Simulation summary

Within rev-vdW-DF2 on r2SCAN+rVV10 geometries, the reaction Ge-Ge + NH3 → Ge-NH2 + H-Ge of one molecule with one Ge-Ge bond in amorphous GeSe (at the bond with the lowest transition state found) (remark: barely checked against measurements; a learned potential made the glass; probably about 0.2 eV too low, to judge by coupled cluster on molecules) is found to have an activation barrier ΔE‡ referenced to the molecule's most stable precursor state at the bond of 1.11 eV.
Within RPBE//rev-vdW-DF2, atomic O adsorbed on Mo(321) precovered with 1.2 C6H6 per nm² (1.67 nm² cell) (remark: the same calculation in rev-vdW-DF2 missed its lab check on clean surfaces) is found to have a ΔE_form (ref. H₂O(g) and H₂(g)) of -1.67 eV.
the first transition state in the aqueous cleavage of the Si-N bond of SiCl(OH)2-NHSiH3 (a cluster model of nitride with leftover Cl) by HF with H3PO4 (3 further explicit waters, etchant at 1 mol/L, its parts already together, associative path; at this point: Si-O forms and H transfer) was studied in ωB97M-V/SMD//B3LYP-D4, where its Si–N(leaving group) Wiberg bond index equals 0.81, its intrinsic atomic orbital (IAO) charge on the Si center equals 1.71 e, its charge of the departing N atom in the intrinsic atomic orbital basis equals -1.19 e and its Wiberg bond order of the Si–O bond being formed equals 0.21.
Within optB88-vdW//rev-vdW-DF2, decomposition of Al(CH₃)₃* to Al(CH₃)₂* + CH₃* on D0₂₃-structured (I4/mmm) ZrAl₃(110) with Al termination (remark: this method puts whole depositions too far uphill) is found to have a ΔE of reaction with adsorbates at infinite separation of 0.02 eV.
An N atom (bonded to H and 2 C, and to Al of the surface) of intact adsorbed HNEtMe on pristine (0001) facet of α-phase Al₂O₃ (coverage 0.73 per nm²) was studied in HSE06 ΔSCF on r2SCAN+rVV10 geometries, where its BE(N 1s) relative to E_vac of the surface prior to adsorption (single-line experimental calibration) equals 406.13 eV.
The reaction O-Si(OEt)3* + H2O → O-Si(OH)(OEt)2* + EtOH (co-reactant's ligand exchange; following O-H* + Si(OEt)4 → O-Si(OEt)3* + EtOH; the grafted Si is bonded to two O of the surface) on monoclinic HfO₂(1̄11) with hydroxyl coverages of 2.3 OH/nm² (terminal) and 2.3 OH/nm² (bridging) (1.31 nm² cell) was studied in rev-vdW-DF2//r2SCAN+rVV10 (remark: r2SCAN+rVV10 missed its lab check on barriers; a higher saddle may lie on the way; the barrier may be largely the molecule's release from another site), where its activation energy with respect to the adsorbed reactant equals 1.66 eV and its relative energy of the transition state (zero = separated reactants) equals 0.45 eV.
Within LAK on r2SCAN geometries, an H atom (of a hydroxyl; nearest O at 0.971 and 2.10 Å; its O has Ga at 2.03 Å (which has 5 O), Ga at 2.03 Å (5 O), In at 2.15 Å (6 O); H at 2.13 Å) at an O vacancy holding two H (charge +2; as one H on metal and a hydroxyl; the missing O was bonded to 2 In and 1 Ga; nearest metals Ga at 1.9 Å, In at 2.7 Å, Ga at 3.0 Å, Ga at 3.2 Å and In at 3.4 Å) in amorphous ternary oxide containing indium and gallium in a mole ratio of 1 to 2 (remark: such values missed their lab check, which had only other elements; a learned potential made the glass) is found to have a nuclear quadrupole coupling constant C_Q of ²H of 0.275 MHz and an electric-field-gradient (EFG) asymmetry η of 0.07.
Within RPBE//rev-vdW-DF2, the conversion of adsorbed Hf(NH)Cl₄ to adsorbed Hf(HCl)NCl₃ on the Hf/N-terminated HfN(100) surface (remark: a lower path, on which other bonds change too, may exist; only an estimate, as no saddle converged) is found to have an intrinsic activation energy of the surface step, from the adsorbed reactant of 3.13 eV.
Within HSE06 + transition-state theory with r2SCAN prefactors, interstitial hydrogen in amorphous indium tungsten oxide (In:W = 5:1) (mean over sites) (remark: a learned potential made the glass; not checked against measurements; leaves out hops that are too fast for the theory, which lowers the mean) is found to have a lg(k/s⁻¹) of the lowest-barrier H⁺ hop to a different O at 250 °C, charge state +1 of 5.5 and a lg(k/s⁻¹) of the lowest-barrier H⁺ hop to a different O at 400 °C, charge state +1 of 7.1.
Within TASK, an O vacancy with added 2 F near the interface of SiO2 on 4H-SiC(11-20) (0.6 Å into the amorphous SiO2 from interface 1) (remark: one site in one model; one charge is only metastable; includes a wider rearrangement of the stack; its rebonding leaves an atom further out short of a bond; the same calculation in HSE06 missed its lab check) is found to have a (+1/0) charge transition level above the VBM of 4H-SiC of -1.16 eV.
Within HISS, a pair made of substitutional P on the Si site and the H interstitial in low quartz (SiO₂) (net spin 1 μB at charge -1 and 0 μB at charge -2, in a metastable form at charge -1) (remark: one charge is never the lowest (negative U); the pair isn't bound at some charges) is found to have a mass-weighted displacement ΔQ between charge states -1 and -2 of 3.93 amu^½ Å and a largest atomic displacement between the -1 and -2 charge states of 0.37 Å.
Cd on B's site in Al7BN8 (space group Cm) (an ordered alloy, with the pure elements as reservoirs) was studied in HSE06 hybrid DFT (remark: not checked against measurements), where its defect formation energy at mid-gap equals 1.40 eV, its preferred defect charge q with the electron chemical potential at mid-gap equals -1 e, its defect formation energy of the +1 charge state for EF at the valence band edge equals 3.26 eV, its defect formation energy of the 0 charge state for EF at the valence band edge equals 3.26 eV, its defect formation energy of the -1 charge state for EF at the valence band edge equals 3.92 eV and its defect formation energy of the -3 charge state for EF at the valence band edge equals 14.01 eV.
An O atom (bonded to 1 In and 2 Ga; 2.57 Å from the defect) at an O vacancy holding two H (charge +2; as one H on metal and a hydroxyl; the missing O was bonded to 3 Ga; nearest metals Ga at 1.5 Å, Zn at 2.9 Å, Ga at 3.0 Å, Ga at 3.0 Å and Ga at 3.0 Å) in amorphous In-Ga-Zn-O (In:Ga:Zn = 1:4:1) was studied in HSE06 on r2SCAN geometries (remark: such values missed their lab check; a learned potential made the glass; includes a lasting rearrangement of the glass), where its C_Q(¹⁷O) equals 5.68 MHz.
Within r2SCAN on HSE06 geometries, N on O's site next to interstitial H in MgO (space group Fm-3m) (charge +1, spin 1/2, about Cs symmetry, nucleus: Mg with 1 H at 1.94 Å, 5 O at 1.96 to 2.14 Å and 1 N at 2.29 Å, 2.29 Å from the atom with the most spin, mean of 2 alike) is found to have a ²⁵Mg quadrupolar coupling constant CQ of 2.37 MHz and a spin-up minus spin-down electron count in the atom's Voronoi cell of 0.004 electrons.
A surface Si atom (bonded to 3 Si, and to Cl of the adsorbate; 0.5 Å below the adsorbate-free surface's top heavy atom) beside intact adsorbed MoO2Cl2 on adsorbate-free Si(100) with buckled Si-Si dimers in a p(2×2) arrangement (coverage 0.85 per nm²) was studied in r2SCAN+rVV10 (remark: at best metastable, as a reacted form is lower), where its smallest bond length d(Si–Si) equals 2.33 Å, its largest bond length d(Si–Si) equals 2.41 Å and its r(Si_surf–Cl_ads) equals 2.27 Å.
the intermediate in the aqueous cleavage of the Si-O bond of SiH2(GeH3)-OH (a cluster model of SiGe) by acid hydrolysis with H3O⁺ (3 further explicit waters, etchant at 1 mol/L, associative path; at this point: adduct) was studied in ωB97M-V/SMD//B3LYP-D4, where its Si–O(leaving group) Wiberg bond index equals 0.52, its intrinsic atomic orbital (IAO) charge on the Si center equals 0.84 e and its charge of the departing O atom in the intrinsic atomic orbital basis equals -0.73 e.
Intact adsorbed NbCl5 on pristine Ir(111) (coverage 0.98 per nm²) was studied in r2SCAN on r2SCAN+rVV10 geometries, where its WF after adsorption equals 5.74 eV.
Within r2SCAN-D4//ωB97X-D3(BJ), the gas-phase dissociation NiCl2(tmeda) → NiCl(tmeda) + Cl (tmeda: tetramethylethylenediamine) (remark: not checked against measurements) is found to have a BDE(0 K) of 3.81 eV.
Within HSE06 hybrid DFT, a pair made of substitutional Cl on the S site and substitutional O on the S site in 2H-MoS₂ (2H polytype, at the measured lattice, charge 0, Cs symmetry, local vibrational mode: the 2nd highest of 3) is found to have a harmonic vibrational wavenumber of 511 cm⁻¹.
Within PBE0-D3(BJ) on r2SCAN+rVV10 geometries, the reaction Si-Si + CH3OH → Si-OCH3 + H-Si of one molecule with one Si-Si bond in amorphous hydrogenated silicon carbide (a-SiC:H) containing 42 at.% hydrogen (Si₄₀C₄₄H₆₀ model) (lowest found in a search over such bonds) (remark: barely checked against measurements; the glass is a bond-switching model; probably about 0.2 eV too low, to judge by coupled cluster on molecules) is found to have a relative TS energy ΔETS (w.r.t. the gas-phase reactant and guest-free glass) of 1.30 eV.
Within r2SCAN meta-GGA, Os migration by the vacancy mechanism in NiSi (space group Pnma) (on Ni's site, paired with a vacancy of Ni, axes b < a < c) is found to have a net Bader charge of the Os atom in the transition state of -1.62 e, an Os magnetic moment at the saddle point of 0 μ_B, a transition-state relaxation volume of 4.0 Å3, a shortest Os-Si interatomic distance at the saddle point of 2.29 Å and a shortest Os-Ni interatomic distance at the saddle point of 2.68 Å.
Os on Si's site in beta-Si3N4 (space group P63/m) (charge -1, spin 1/2, about Cs symmetry, nucleus: N with 2 Si at 1.67 Å and 1 Os at 1.89 Å, 1.89 Å from the atom with the most spin) was studied in HSE06 hybrid DFT, where its net p-electron spin within the atom's projector augmented-wave sphere equals 0.014 electrons.
An O atom (bonded to 1 In and 3 Zn; 3.60 Å from the defect) at an O vacancy with one H 4.2 Å away (charge -1; as H on metal; the missing O was bonded to 2 In and 2 Zn; the metals nearest to the vacant site are In at 1.6 Å, Zn at 2.0 Å, Zn at 2.5 Å, In at 3.1 Å and Zn at 3.3 Å) in amorphous ternary oxide containing indium and zinc in a mole ratio of 1 to 2 was studied in r2SCAN meta-GGA (remark: not checked against measurements; a learned potential made the glass; it may ionize in a larger cell; metals trap two of the electrons, and in HSE06 such forms are almost never as stable as charge +1; without the cell's charged background, about 0.2 eV higher per unit of positive charge; with the core hole its sign may differ), where its initial-state oxygen 1s core-electron binding energy minus its mean value in the film without defects equals -0.35 eV and its O 1s BE shift (initial state only, same atom, defective minus pristine) equals -0.19 eV.
the gas-phase protolysis NbCp(CO)4 + N2H4 → Nb(NH2NH)(CO)4 + CpH was studied in ωB97M-V//ωB97X-D3(BJ) (remark: this method missed its lab check on activation energies; the saddle lies below the separated products), where its H(TS) − H(separated reactants) at 298 K on the singlet (S = 0) surface equals 140.2 kJ/mol.
an interstitial H atom in amorphous InGaSnZnO of composition In:Ga:Sn:Zn = 2:1:1:2 (145-atom sample no. 6) was studied in HSE06 (relaxed in HSE06) (remark: a learned potential made the glass; the activation energy is too high, to judge by measurements on In-Ga-Zn oxides), where its long-range migration barrier from the lowest-energy site, charge state +1 equals 1.66 eV.
Within LAK on r2SCAN geometries, a Zn atom (bonded to 4 O; 2.41 Å from the defect) at interstitial H (charge +1; as a hydroxyl; nearest metals Zn at 2.3 Å, Zn at 2.3 Å, Zn at 2.4 Å, Zn at 2.6 Å and Zn at 2.9 Å) in amorphous ternary oxide containing gallium and zinc in a mole ratio of 1 to 5 (remark: such values missed their lab check; a learned potential made the glass) is found to have a ⁶⁷Zn quadrupole coupling constant (C_Q) of -29.4 MHz.
interstitial In atom in the vicinity of the a-Al₂O₃/a-InGa₃Zn₂O₈ interface (1.7 Å into the amorphous InGa3Zn2O8 from interface 1, bonded to 5 O at charge +3, bonded to 3 O + 1 Zn at charge +1, Fermi level at the VBM of amorphous InGa3Zn2O8, against tetragonal In) was studied in HISS (remark: one site in one model; includes a wider rearrangement of the stack; not converged with the cell's size; a hybrid's energy for a metal is a doubtful reference; not checked against measurements), where its formation energy for a defect charge of +3 equals -8.96 eV and its formation energy for a defect charge of +1 equals -2.37 eV.
Within DFT (PBEsol), P substituting for Si at the (103)[010] symmetric tilt grain boundary in C11b WSi2 (one solute atom per 1.00 nm²) (remark: not checked against measurements) is found to have a minimum segregation energy over all sites, relative to a substitutional site in bulk WSi₂ (negative if bound) of -0.13 eV.
the reaction SiHCl₃* → SiCl₃* + H* on Ni-terminated δ-Ni₂Si(100) (axes b < a < c) precovered with 2.9 PF₃ per nm² (1.05 nm² cell) was studied in harmonic transition-state theory on r2SCAN+rVV10//rev-vdW-DF2 (remark: the same calculation in rev-vdW-DF2 missed its lab check on clean surfaces' barriers; the layer rearranges into a higher form than its reference, and a lower one may exist), where its log10 of the reverse rate coefficient in s⁻¹ per surface site at 300 °C, for unit coverages of the reacting species equals 7.6 and its log10(reaction probability per collision from the gas) at 300 °C, site blocking by the layer ignored equals 0.0.
Within r2SCAN meta-GGA, non-polar orthorhombic (Pbcn) Hf0.5Zr0.5O2 with Se on 6.25% of the anion sites (stress-free, one quasi-random Hf16Zr16O60Se4 cell) (remark: not checked against measurements) is found to have a relative energy (polar Pca2_1 phase = 0) of -35.8 meV per formula unit.
an O vacancy near the interface of monoclinic HfO2(001) on amorphous SiO2 (0.5 Å into the monoclinic HfO2 from interface 2, total charge 0, reaction: the O vacancy + H2 → 2 H on its cations) was studied in r2SCAN meta-GGA (remark: one path at one site in one model; not checked against measurements), where its activation energy of the reverse reaction equals 2.51 eV.
interstitial N at the coincidence interface of C54 TiSi2(001) with N-terminated TiN(111) (one solute atom per 1.38 nm², matched at 7:19 surface cells, rotated by 4.2°, TiN strained by -3.1% and -3.6%, with a the shortest axis and c the longest) was studied in RPBE (remark: not checked against measurements; an idealized interface, with no sites tried inside the TiN), where its E_seg,min (bulk interstitial reference in TiSi₂, negative = bound) equals -1.64 eV.